K3Li2AlGe2S8 (P1), temperature: 300; Boltzmann equation in r²SCAN; average κ_L (r2SCAN, 300 K) 0.50 W m⁻¹ K⁻¹; lowest principal lattice thermal conductivity at room temperature from the phonon Boltzmann equation with r2SCAN force constants 0.31 W m⁻¹ K⁻¹; r2SCAN Boltzmann-transport lattice thermal conductivity anisotropy (highest/lowest direction) at room temperature 2.44; mean phonon Γ/ω at room temperature (r2SCAN BTE) 6.80 %; coherence fraction κ_C/(κ_P + κ_C) at room temperature from r2SCAN BTE calculations 46.12 %
SrB2O4 (C2, #5); HSE06; calculated lowest direct bandgap 6.87 eV